Relaxed structures from a DFT study of Ir on Ga's site in GaAs (F-43m)

They can include metastable forms and reference structures, such as a clean host or a free molecule. Learned potentials proposed many of the starting structures, and made any amorphous part.

A periodic cell (As108Ga107Ir, charge -1, net moment 3 μB), relaxed in HSE06:
216
Lattice="0 0 -17.0037 17.0042 0 0 0 -17.0043 0" pbc="T T T"
Ga 2.822 -14.183 -16.983
Ga 5.669 -11.335 -17.002
Ga 11.335 -5.669 -17.002
Ga 14.182 -2.822 -16.983
Ir 0.004 -0.004 -16.999
As 1.391 -15.61 -15.613
As 7.082 -15.587 -15.588
As 12.764 -15.589 -15.588
As 9.921 -12.754 -15.587
As 15.589 -12.764 -15.588
As 4.255 -12.748 -15.586
As 1.416 -9.921 -15.588
As 7.086 -9.917 -15.586
As 12.754 -9.921 -15.587
As 4.249 -7.082 -15.588
As 9.917 -7.087 -15.586
As 15.587 -7.082 -15.588
As 12.748 -4.255 -15.586
As 1.414 -4.239 -15.59
As 7.082 -4.249 -15.588
As 4.239 -1.414 -15.59
As 9.921 -1.416 -15.588
As 15.61 -1.391 -15.613
Ga 2.82 -16.982 -14.184
Ga 0.021 -14.182 -14.182
Ga 5.666 -14.169 -14.168
Ga 11.344 -14.177 -14.176
Ga 2.836 -11.337 -14.168
Ga 8.504 -11.338 -14.171
Ga 14.177 -11.344 -14.176
Ga 0 -8.502 -14.172
Ga 5.666 -8.5 -14.171
Ga 11.338 -8.504 -14.171
Ga 2.826 -5.659 -14.178
Ga 8.5 -5.666 -14.171
Ga 14.169 -5.666 -14.168
Ga 5.659 -2.826 -14.178
Ga 11.337 -2.836 -14.168
Ga 16.982 -2.82 -14.184
Ga 8.502 0 -14.172
Ga 14.183 -0.021 -14.182
As 9.92 -15.587 -12.754
As 15.588 -15.588 -12.764
As 7.087 -12.752 -12.752
As 12.755 -12.755 -12.755
As 4.252 -9.917 -12.752
As 9.92 -9.92 -12.753
As 15.587 -9.92 -12.754
As 1.416 -7.082 -12.755
As 7.084 -7.084 -12.753
As 12.752 -7.087 -12.752
As 9.916 -4.252 -12.752
As 4.248 -4.248 -12.756
As 1.414 -1.414 -12.765
As 7.082 -1.416 -12.755
As 4.254 -15.586 -12.75
As 1.418 -12.748 -12.749
As 15.586 -4.254 -12.75
As 12.748 -1.418 -12.749
Ga 5.668 -17.001 -11.336
Ga 2.836 -14.169 -11.338
Ga 8.504 -14.171 -11.337
Ga 14.177 -14.177 -11.343
Ga 0.002 -11.335 -11.335
Ga 5.668 -11.336 -11.336
Ga 11.339 -11.339 -11.338
Ga 2.832 -8.5 -11.338
Ga 8.502 -8.502 -11.337
Ga 14.171 -8.504 -11.337
Ga 5.665 -5.665 -11.339
Ga 11.336 -5.668 -11.336
Ga 17 -5.668 -11.336
Ga 2.826 -2.826 -11.345
Ga 8.5 -2.833 -11.338
Ga 14.169 -2.836 -11.338
Ga 0 0 -11.347
Ga 11.335 -0.002 -11.335
As 1.416 -15.587 -9.922
As 7.087 -15.587 -9.917
As 12.754 -15.587 -9.92
As 4.252 -12.752 -9.917
As 9.92 -12.753 -9.919
As 15.587 -12.754 -9.92
As 1.417 -9.917 -9.917
As 7.085 -9.919 -9.919
As 12.753 -9.92 -9.919
As 4.25 -7.084 -9.92
As 9.919 -7.085 -9.919
As 15.586 -7.087 -9.917
As 7.084 -4.251 -9.92
As 12.752 -4.252 -9.917
As 1.416 -4.249 -9.922
As 4.249 -1.416 -9.922
As 9.917 -1.418 -9.917
As 15.587 -1.416 -9.922
Ga 0 -14.173 -8.501
Ga 5.667 -14.171 -8.5
Ga 11.338 -14.172 -8.502
Ga 2.833 -11.338 -8.5
Ga 8.502 -11.337 -8.502
Ga 14.171 -11.338 -8.502
Ga -0.001 -8.503 -8.501
Ga 5.667 -8.502 -8.502
Ga 11.337 -8.502 -8.502
Ga 2.832 -5.666 -8.504
Ga 8.502 -5.667 -8.502
Ga 14.171 -5.667 -8.5
Ga 0 -2.832 -8.502
Ga 5.666 -2.833 -8.504
Ga 11.338 -2.833 -8.5
Ga 2.832 0 -8.502
Ga 8.502 0.001 -8.501
Ga 14.173 0 -8.501
As 4.25 -15.587 -7.084
As 9.918 -15.587 -7.086
As 15.588 -15.588 -7.082
As 1.417 -12.754 -7.083
As 7.085 -12.753 -7.084
As 12.753 -12.753 -7.086
As 4.251 -9.92 -7.084
As 9.919 -9.919 -7.085
As 15.587 -9.918 -7.086
As 1.417 -7.087 -7.087
As 7.085 -7.085 -7.085
As 12.753 -7.085 -7.084
As 4.252 -4.252 -7.088
As 9.92 -4.251 -7.084
As 15.587 -4.25 -7.084
As 1.416 -1.416 -7.083
As 7.086 -1.418 -7.087
As 12.754 -1.417 -7.083
Ga 11.337 -17.001 -5.667
Ga 2.827 -14.177 -5.66
Ga 8.502 -14.172 -5.666
Ga 14.17 -14.17 -5.664
Ga 5.666 -11.339 -5.665
Ga 11.337 -11.337 -5.667
Ga 17.001 -11.337 -5.667
Ga 2.833 -8.504 -5.667
Ga 8.502 -8.503 -5.667
Ga 14.171 -8.502 -5.666
Ga 0.002 -5.669 -5.669
Ga 5.668 -5.668 -5.668
Ga 11.339 -5.666 -5.665
Ga 2.836 -2.836 -5.667
Ga 8.504 -2.833 -5.667
Ga 14.177 -2.827 -5.66
Ga 0.001 -0.001 -5.657
Ga 5.669 -0.002 -5.669
As 12.751 -15.588 -4.253
As 9.918 -12.753 -4.251
As 15.588 -12.752 -4.253
As 1.417 -9.921 -4.25
As 7.085 -9.92 -4.251
As 12.753 -9.919 -4.251
As 4.252 -7.087 -4.252
As 9.92 -7.085 -4.251
As 1.418 -4.255 -4.256
As 7.087 -4.252 -4.252
As 4.254 -1.418 -4.256
As 9.921 -1.417 -4.25
As 1.416 -15.589 -4.24
As 7.084 -15.587 -4.25
As 4.249 -12.755 -4.249
As 15.587 -7.084 -4.25
As 12.755 -4.249 -4.249
As 15.589 -1.416 -4.241
Ga 14.186 -16.984 -2.818
Ga 5.661 -14.177 -2.827
Ga 11.34 -14.17 -2.834
Ga 16.983 -14.186 -2.818
Ga 2.827 -11.344 -2.827
Ga 8.502 -11.338 -2.833
Ga 14.17 -11.34 -2.834
Ga 0 -8.503 -2.832
Ga 5.667 -8.504 -2.833
Ga 11.338 -8.502 -2.833
Ga 2.836 -5.666 -2.836
Ga 8.504 -5.667 -2.833
Ga 14.177 -5.661 -2.827
Ga 0.021 -2.822 -2.822
Ga 5.666 -2.836 -2.836
Ga 11.344 -2.827 -2.827
Ga 2.822 -0.021 -2.822
Ga 8.503 0 -2.832
As 4.24 -15.588 -1.416
As 9.922 -15.588 -1.416
As 15.618 -15.618 -1.387
As 1.416 -12.764 -1.416
As 7.084 -12.754 -1.417
As 12.751 -12.752 -1.416
As 4.25 -9.92 -1.417
As 9.918 -9.918 -1.417
As 15.588 -9.922 -1.416
As 1.416 -7.082 -1.417
As 7.087 -7.087 -1.418
As 12.754 -7.084 -1.417
As 4.254 -4.254 -1.418
As 9.92 -4.25 -1.417
As 15.588 -4.24 -1.416
As 1.391 -1.391 -1.394
As 7.082 -1.416 -1.417
As 12.764 -1.416 -1.416
Ga 8.503 -14.173 0
Ga 14.186 -14.186 -0.021
Ga 0.001 -11.348 0
Ga 11.337 -11.337 -0.003
Ga 2.832 -8.502 0
Ga 8.502 -8.503 -0.001
Ga 14.173 -8.503 0
Ga 0 -5.657 0
Ga 5.668 -5.668 -0.004
Ga 2.82 -2.82 -0.023
Ga 8.502 -2.832 0
Ga 5.657 0 0
Ga 11.347 -0.001 0

A periodic cell (As108Ga107Ir, net moment 2 μB), relaxed in HSE06:
216
Lattice="0 0 -17.0037 17.0042 0 0 0 -17.0043 0" pbc="T T T"
Ga 11.335 -17.001 -17
Ga 0.006 -5.657 -16.998
Ga 11.35 -5.656 -17.002
Ga 8.504 -2.835 -17.002
Ga 14.198 -2.788 -16.995
As 1.368 -15.701 -15.636
As 7.087 -15.588 -15.588
As 12.749 -15.585 -15.584
As 4.224 -12.784 -15.597
As 15.581 -12.766 -15.596
As 9.917 -12.749 -15.587
As 1.413 -9.923 -15.591
As 7.075 -9.926 -15.59
As 12.756 -9.92 -15.588
As 4.247 -7.084 -15.587
As 9.926 -7.082 -15.588
As 15.59 -7.08 -15.588
As 7.09 -4.256 -15.586
As 1.417 -4.233 -15.586
As 12.772 -4.229 -15.583
As 4.266 -1.426 -15.583
As 9.919 -1.417 -15.586
As 15.622 -1.343 -15.55
Ga 5.662 -14.176 -14.175
Ga 11.333 -14.167 -14.17
Ga 16.98 -14.219 -14.201
Ga 2.825 -11.35 -14.179
Ga 8.497 -11.336 -14.172
Ga 14.172 -11.343 -14.173
Ga 0.001 -8.502 -14.173
Ga 5.661 -8.506 -14.172
Ga 11.339 -8.504 -14.17
Ga 2.831 -5.661 -14.173
Ga 8.504 -5.674 -14.169
Ga 14.174 -5.665 -14.168
Ga 5.678 -2.842 -14.165
Ga 11.333 -2.835 -14.166
Ga 17.002 -2.826 -14.158
Ga 2.835 -0.031 -14.169
Ga 8.503 -0.001 -14.169
Ga 14.14 -16.997 -14.141
As 4.244 -15.592 -12.76
As 9.917 -15.586 -12.752
As 1.407 -12.784 -12.78
As 7.078 -12.755 -12.758
As 12.752 -12.753 -12.753
As 4.243 -9.929 -12.76
As 9.917 -9.919 -12.755
As 15.587 -9.922 -12.758
As 1.417 -7.084 -12.757
As 7.082 -7.091 -12.755
As 12.754 -7.085 -12.754
As 4.253 -4.253 -12.751
As 9.918 -4.256 -12.752
As 7.089 -1.419 -12.75
As 15.575 -15.592 -12.739
As 15.586 -4.253 -12.746
As 1.42 -1.426 -12.738
As 12.736 -1.424 -12.734
Ga 17.001 -11.351 -11.351
Ga 11.327 -17.001 -11.326
Ga 2.829 -14.177 -11.342
Ga 8.497 -14.17 -11.339
Ga 14.166 -14.165 -11.328
Ga 5.664 -11.338 -11.339
Ga 11.334 -11.335 -11.337
Ga 2.831 -8.506 -11.342
Ga 8.501 -8.504 -11.336
Ga 14.172 -8.503 -11.337
Ga 0.001 -5.671 -11.333
Ga 5.668 -5.673 -11.336
Ga 11.338 -5.67 -11.334
Ga 2.839 -2.842 -11.326
Ga 8.504 -2.837 -11.333
Ga 14.17 -2.837 -11.329
Ga 0 -0.003 -11.331
Ga 5.665 -0.005 -11.339
As 1.416 -15.588 -9.917
As 7.081 -15.588 -9.923
As 12.75 -15.586 -9.915
As 4.246 -12.755 -9.926
As 9.916 -12.753 -9.922
As 15.586 -12.75 -9.916
As 1.413 -9.926 -9.929
As 7.082 -9.921 -9.922
As 12.752 -9.917 -9.921
As 4.249 -7.091 -9.922
As 9.918 -7.086 -9.919
As 15.588 -7.087 -9.918
As 1.417 -4.256 -9.914
As 7.085 -4.254 -9.919
As 12.753 -4.254 -9.914
As 4.253 -1.419 -9.915
As 9.917 -1.419 -9.913
As 15.586 -1.419 -9.915
Ga 8.501 -17.002 -8.503
Ga 0 -14.169 -8.501
Ga 5.665 -14.17 -8.507
Ga 11.334 -14.167 -8.502
Ga 2.832 -11.336 -8.507
Ga 8.501 -11.336 -8.503
Ga 14.17 -11.33 -8.501
Ga -0.001 -8.503 -8.502
Ga 5.667 -8.504 -8.503
Ga 11.336 -8.501 -8.501
Ga 2.835 -5.674 -8.5
Ga 8.503 -5.669 -8.5
Ga 14.173 -5.67 -8.498
Ga 0.002 -2.835 -8.5
Ga 5.671 -2.837 -8.5
Ga 11.339 -2.834 -8.497
Ga 2.835 -0.001 -8.501
Ga 14.171 0.001 -8.5
As 4.252 -15.586 -7.087
As 9.918 -15.585 -7.086
As 15.587 -15.585 -7.085
As 7.082 -12.753 -7.088
As 1.416 -12.749 -7.087
As 12.751 -12.748 -7.087
As 4.248 -9.919 -7.087
As 9.918 -9.918 -7.086
As 15.587 -9.914 -7.083
As 1.416 -7.082 -7.078
As 7.085 -7.086 -7.086
As 12.754 -7.084 -7.082
As 4.252 -4.256 -7.086
As 9.921 -4.252 -7.083
As 15.589 -4.249 -7.08
As 1.418 -1.417 -7.085
As 7.091 -1.419 -7.087
As 12.755 -1.415 -7.081
Ga 0.004 -17.001 -5.669
Ga 5.678 -17.001 -5.677
Ga 11.336 -17.001 -5.668
Ga 2.834 -14.167 -5.671
Ga 8.502 -14.167 -5.671
Ga 14.169 -14.165 -5.671
Ga -0.001 -11.333 -5.668
Ga 5.667 -11.335 -5.67
Ga 11.337 -11.332 -5.667
Ga 2.833 -8.504 -5.665
Ga 8.503 -8.501 -5.668
Ga 14.173 -8.495 -5.663
Ga 0.002 -5.656 -5.654
Ga 5.67 -5.67 -5.666
Ga 11.34 -5.666 -5.664
Ga 2.838 -2.835 -5.671
Ga 8.507 -2.834 -5.665
Ga 14.175 -2.83 -5.663
As 1.42 -15.584 -4.255
As 7.089 -15.586 -4.254
As 12.749 -15.578 -4.255
As 4.251 -12.753 -4.252
As 9.917 -12.748 -4.253
As 15.584 -12.749 -4.256
As 7.083 -9.917 -4.252
As 9.922 -7.084 -4.25
As 7.09 -4.254 -4.251
As 4.27 -1.424 -4.268
As 1.416 -9.92 -4.248
As 12.755 -9.914 -4.25
As 4.25 -7.084 -4.25
As 15.59 -7.077 -4.242
As 1.42 -4.228 -4.231
As 12.757 -4.246 -4.247
As 9.923 -1.415 -4.249
As 15.589 -1.405 -4.247
Ga 2.863 -16.997 -2.864
Ga 14.168 -16.993 -2.836
Ga 5.676 -14.165 -2.838
Ga 11.333 -14.165 -2.835
Ga 16.992 -14.181 -2.841
Ga 2.831 -11.343 -2.832
Ga 8.503 -11.33 -2.834
Ga 14.169 -11.336 -2.835
Ga 0.001 -8.501 -2.829
Ga 5.666 -8.503 -2.832
Ga 11.341 -8.495 -2.831
Ga 2.836 -5.665 -2.83
Ga 8.506 -5.67 -2.831
Ga 14.18 -5.651 -2.824
Ga 0.008 -2.788 -2.805
Ga 5.674 -2.837 -2.835
Ga 11.341 -2.83 -2.829
Ga 8.504 0.001 -2.833
As 4.265 -15.592 -1.429
As 9.919 -15.585 -1.417
As 15.61 -15.607 -1.394
As 1.408 -12.766 -1.423
As 7.088 -12.75 -1.418
As 12.748 -12.749 -1.42
As 4.246 -9.922 -1.417
As 9.921 -9.914 -1.417
As 15.588 -9.921 -1.416
As 1.416 -7.08 -1.414
As 7.086 -7.087 -1.416
As 12.762 -7.077 -1.414
As 4.258 -4.253 -1.418
As 9.923 -4.249 -1.415
As 15.599 -4.226 -1.405
As 7.089 -1.419 -1.418
As 12.757 -1.405 -1.415
As 1.454 -1.342 -1.382
Ga 2.803 -14.219 -0.024
Ga 8.503 -14.169 0
Ga 14.164 -14.181 -0.012
Ga 5.653 -11.351 -0.004
Ga -0.001 -11.346 -0.001
Ga 11.336 -11.333 -0.001
Ga 2.831 -8.502 0.001
Ga 8.502 -8.503 -0.001
Ga 14.175 -8.501 0.001
Ga 5.67 -5.671 0.001
Ga 2.845 -2.826 -0.002
Ga 5.673 -0.003 0
Ir 16.98 -0.035 -0.024

A periodic cell (As108Ga107Ir, charge +1, net moment 1 μB), relaxed in HSE06:
216
Lattice="0 0 -17.0037 17.0042 0 0 0 -17.0043 0" pbc="T T T"
Ga 14.149 -14.149 -17.001
Ga 2.836 -8.504 -17.001
Ga 0.006 -5.678 -16.997
Ga 5.669 -5.669 -16.996
Ga 2.85 -2.851 -16.966
Ga 8.504 -2.836 -17.001
Ga 5.677 -0.006 -16.997
As 1.382 -15.691 -15.621
As 7.088 -15.589 -15.585
As 12.752 -15.584 -15.596
As 4.229 -12.778 -15.586
As 9.92 -12.754 -15.589
As 15.583 -12.751 -15.595
As 1.417 -9.92 -15.587
As 7.08 -9.928 -15.588
As 12.753 -9.92 -15.589
As 4.256 -7.092 -15.584
As 9.928 -7.08 -15.588
As 15.589 -7.089 -15.585
As 1.428 -4.271 -15.576
As 7.092 -4.256 -15.585
As 12.778 -4.229 -15.586
As 4.271 -1.428 -15.576
As 9.92 -1.417 -15.587
As 15.693 -1.383 -15.621
Ga 14.191 -16.974 -14.188
Ga 5.668 -14.178 -14.171
Ga 11.334 -14.166 -14.167
Ga 16.973 -14.189 -14.187
Ga 2.83 -11.34 -14.173
Ga 8.502 -11.339 -14.17
Ga 14.166 -11.334 -14.167
Ga 0.002 -8.504 -14.167
Ga 5.672 -8.509 -14.167
Ga 11.339 -8.502 -14.17
Ga 2.848 -5.685 -14.156
Ga 8.509 -5.671 -14.167
Ga 14.177 -5.669 -14.171
Ga 0.038 -2.852 -14.151
Ga 5.685 -2.848 -14.156
Ga 11.34 -2.83 -14.173
Ga 2.851 -0.038 -14.153
Ga 8.504 -0.003 -14.168
As 4.25 -15.589 -12.754
As 9.921 -15.588 -12.755
As 1.418 -12.777 -12.774
As 7.082 -12.756 -12.756
As 12.753 -12.753 -12.753
As 4.25 -9.926 -12.754
As 9.919 -9.919 -12.755
As 15.588 -9.921 -12.755
As 7.088 -7.088 -12.753
As 12.756 -7.083 -12.755
As 15.589 -4.251 -12.753
As 9.926 -4.25 -12.754
As 12.778 -1.418 -12.775
As 15.59 -15.59 -12.741
As 1.419 -7.092 -12.748
As 4.257 -4.258 -12.746
As 1.428 -1.428 -12.733
As 7.092 -1.419 -12.748
Ga 11.349 -16.999 -11.347
Ga 2.833 -14.178 -11.335
Ga 8.501 -14.172 -11.337
Ga 14.164 -14.164 -11.329
Ga 5.668 -11.339 -11.335
Ga 11.334 -11.334 -11.336
Ga 16.999 -11.349 -11.347
Ga 2.836 -8.509 -11.332
Ga 8.504 -8.504 -11.335
Ga 14.172 -8.501 -11.336
Ga 0.008 -5.67 -11.334
Ga 5.674 -5.674 -11.33
Ga 11.339 -5.668 -11.335
Ga 2.848 -2.848 -11.319
Ga 8.509 -2.836 -11.332
Ga 14.177 -2.833 -11.335
Ga 0.006 -0.006 -11.326
Ga 5.669 -0.008 -11.334
As 1.418 -15.589 -9.915
As 7.083 -15.589 -9.921
As 12.754 -15.588 -9.918
As 4.248 -12.756 -9.921
As 9.916 -12.753 -9.922
As 15.588 -12.754 -9.918
As 1.416 -9.928 -9.924
As 7.084 -9.92 -9.92
As 12.752 -9.917 -9.922
As 4.251 -7.088 -9.916
As 9.92 -7.084 -9.92
As 15.589 -7.083 -9.921
As 1.419 -4.256 -9.912
As 7.088 -4.251 -9.916
As 12.756 -4.248 -9.921
As 4.256 -1.419 -9.912
As 9.928 -1.415 -9.924
As 15.589 -1.418 -9.915
Ga 0.001 -14.171 -8.501
Ga 5.667 -14.172 -8.503
Ga 11.332 -14.169 -8.505
Ga 2.833 -11.339 -8.502
Ga 8.501 -11.336 -8.503
Ga 14.169 -11.332 -8.505
Ga -0.001 -8.501 -8.503
Ga 5.669 -8.504 -8.5
Ga 11.335 -8.501 -8.503
Ga 2.836 -5.672 -8.495
Ga 8.504 -5.669 -8.5
Ga 14.172 -5.667 -8.503
Ga 0.002 -2.836 -8.5
Ga 5.671 -2.836 -8.495
Ga 11.339 -2.833 -8.502
Ga 2.836 -0.002 -8.5
Ga 8.501 0.001 -8.503
Ga 14.171 -0.001 -8.501
As 4.249 -15.588 -7.083
As 9.916 -15.586 -7.088
As 15.585 -15.585 -7.086
As 1.415 -12.753 -7.084
As 7.082 -12.753 -7.087
As 12.749 -12.749 -7.091
As 4.248 -9.919 -7.085
As 9.917 -9.917 -7.087
As 15.586 -9.916 -7.088
As 1.415 -7.08 -7.076
As 7.084 -7.084 -7.084
As 12.752 -7.082 -7.087
As 4.25 -4.25 -7.078
As 9.919 -4.248 -7.085
As 15.588 -4.249 -7.083
As 1.417 -1.417 -7.084
As 7.08 -1.415 -7.075
As 12.753 -1.415 -7.084
Ga 5.657 -16.999 -5.655
Ga 2.837 -14.166 -5.67
Ga 8.499 -14.169 -5.671
Ga 14.166 -14.166 -5.677
Ga 0 -11.331 -5.673
Ga 5.667 -11.334 -5.67
Ga 11.333 -11.334 -5.67
Ga 2.833 -8.502 -5.665
Ga 8.501 -8.501 -5.668
Ga 14.169 -8.499 -5.672
Ga 5.668 -5.668 -5.665
Ga 11.334 -5.667 -5.67
Ga 16.999 -5.657 -5.655
Ga 2.83 -2.83 -5.664
Ga 8.502 -2.833 -5.665
Ga 14.166 -2.837 -5.67
Ga -0.001 0.001 -5.675
Ga 11.331 -0.001 -5.673
As 1.408 -15.583 -4.253
As 12.743 -15.575 -4.261
As 4.251 -12.753 -4.251
As 9.913 -12.749 -4.255
As 15.575 -12.743 -4.261
As 1.415 -9.92 -4.251
As 7.082 -9.917 -4.251
As 12.749 -9.913 -4.255
As 9.916 -7.082 -4.251
As 12.753 -4.251 -4.251
As 9.92 -1.415 -4.25
As 15.584 -1.408 -4.253
As 7.085 -15.588 -4.25
As 4.248 -7.082 -4.248
As 15.588 -7.086 -4.25
As 1.417 -4.229 -4.226
As 7.082 -4.248 -4.248
As 4.229 -1.417 -4.226
Ga 0.003 -14.147 -2.856
Ga 14.149 -0.003 -2.856
Ga 2.815 -16.973 -2.814
Ga 5.674 -14.164 -2.84
Ga 11.327 -14.166 -2.838
Ga 2.837 -11.334 -2.838
Ga 8.499 -11.333 -2.835
Ga 14.166 -11.327 -2.838
Ga 0.001 -8.503 -2.833
Ga 5.667 -8.501 -2.832
Ga 11.332 -8.499 -2.835
Ga 2.833 -5.668 -2.826
Ga 8.501 -5.667 -2.832
Ga 14.164 -5.675 -2.84
Ga 5.668 -2.833 -2.826
Ga 11.334 -2.837 -2.838
Ga 16.973 -2.816 -2.815
Ga 8.503 -0.001 -2.833
As 4.262 -15.59 -1.414
As 9.918 -15.585 -1.419
As 15.588 -15.585 -1.418
As 1.408 -12.751 -1.421
As 7.085 -12.754 -1.416
As 12.743 -12.743 -1.429
As 4.249 -9.921 -1.416
As 9.916 -9.916 -1.418
As 15.585 -9.918 -1.419
As 1.418 -7.089 -1.415
As 7.083 -7.083 -1.415
As 12.754 -7.086 -1.416
As 4.25 -4.25 -1.415
As 15.59 -4.263 -1.414
As 9.921 -4.249 -1.416
As 7.088 -1.418 -1.415
As 12.752 -1.408 -1.42
As 1.381 -1.382 -1.313
Ir 16.97 -16.97 -0.033
Ga 2.815 -14.19 -0.031
Ga 8.503 -14.171 0.001
Ga -0.001 -11.329 -0.001
Ga 5.657 -11.349 -0.005
Ga 11.331 -11.331 0.001
Ga 8.501 -8.501 -0.001
Ga 14.171 -8.503 0.001
Ga 11.349 -5.657 -0.005
Ga 14.19 -2.816 -0.031
Ga 11.33 0.001 -0.001
